| formula | space group | method | crystallographic density Dx [g/cm3] | energy relative to the most stable decomposition products [meV/atom] | cohesive energy per atom [eV per atom] | electronic density of states at the Fermi level N(EF) [per eV per atom] |
|---|---|---|---|---|---|---|
| GeW2S6 | C2/m, No. 12 | r²SCAN+rVV10 | 6.15 | 140 | 4.97 | 0.23 |